Computed values

Ag₂CaSiF₈ (space group P2/m) by r2SCAN -> principal component of the electric field gradient at the silicon site -1.61 ×10²¹ V/m², EFG asymmetry parameter η at the Si site 0.47
GaNb3O9 (space group Pmc21) by r2SCAN -> pressure coefficient of the band gap dE_g/dP 29.5 meV/GPa, theoretical change in band gap per unit volumetric strain -3.75 eV, theoretical volume deformation potential of the minimum direct band gap -3.33 eV, bulk modulus (K) 127 GPa
CsHoSe$_2$O$_8$ (space group P-3) by r2SCAN -> distance between the nearest selenium and oxygen atoms 1.62 Å, distance between the nearest holmium and oxygen atoms 2.22 Å, distance between the nearest cesium and oxygen atoms 3.27 Å
Li2MgW2O8 (space group P-1) by HSE06 -> theoretical bandgap energy 5.16 eV
InAuMg (space group F-43m) by r2SCAN -> DOS(E$_F$) (with SOC) 0.38 per eV per atom
CsBSe$_3$ (space group P2$_1$/c) by r²SCAN+rVV10 -> average QTAIM charge of Cs 0.81 e, average QTAIM charge of B 0.84 e, average QTAIM charge of Se -0.55 e
PtHf$_3$C (space group Cmcm) by r2SCAN -> hyperbolic window width 0.00 eV, interband ε$_2$ averaged over 800–2500 nm 37
Rh$_2$Zr$_3$Y$_2$ (space group C2/m) by r2SCAN -> average Bader volume of Y 18.5 Å³, average Bader volume of Zr 21.3 Å³, average Bader volume of Rh 29.5 Å³
AmOCl (space group P4/nmm) by HSE06 -> theoretical bandgap energy 2.25 eV
Sc2CoAl8 (space group P4/mmm) by r2SCAN -> principal component of the electric field gradient at the scandium site -0.18 ×10²¹ V/m², EFG asymmetry parameter η at the Sc site 0.00, Sc quadrupolar coupling constant C$_Q$ (absolute value) 0.976 MHz, maximum scandium nuclear quadrupole resonance (NQR) frequency 0.209 MHz, principal component of the electric field gradient at the cobalt site 1.03 ×10²¹ V/m², EFG asymmetry parameter η at the Co site 0.00
Ag$_4$Sr$_3$Ge$_4$ (space group Immm) by r2SCAN (remark: metallic, and in good metals electrons carry most of the heat) -> bulk-to-shear modulus ratio 2.09, longitudinal sound velocity 3.90 km s⁻¹, transverse speed of sound 2.11 km s⁻¹, Debye-averaged speed of sound 2.35 km s⁻¹, Debye temperature θ$_D$ 243 K, theoretical minimum κ$_L$ 0.55 W/m·K
LaAuSn2 (space group P21/m) by r2SCAN -> principal component of the electric field gradient at the lanthanum site -2.97 ×10²¹ V/m², EFG asymmetry parameter η at the La site 0.56, La quadrupolar coupling constant C$_Q$ (absolute value) 14.8 MHz, maximum lanthanum nuclear quadrupole resonance (NQR) frequency 3.07 MHz